Simulation summary

With r2SCAN meta-GGA, we obtain for the (001) surface plane of Sc₃SiSe₂ (Immm) a work function φ of 3.39 eV.